First-principles data

The (N(i)–Ta(Hf)) defect complex in monoclinic HfO2 [#14] (charge +1, spin 1/2, about C1 symmetry, nucleus: O with 1 Ta at 2.00 Å and 2 Hf at 2.09 to 2.14 Å, 2.93 Å from the atom with the most spin) was studied in PBEsol on HSE06 geometries (remark: this charge is never the stable one), where its ¹⁷O Fermi contact term equals -4.56 MHz, its ¹⁷O anisotropic HFCC A_aniso (A∥ = A_iso + 2A_aniso) equals -4.15 MHz and its ∫(ρ↑ − ρ↓) dV over the atom's Voronoi cell equals 0.023 electrons.